Calculated properties

chalcopyrite AlAgS2
functional: rSCAN
enthalpy of formation: -0.9 eV/atom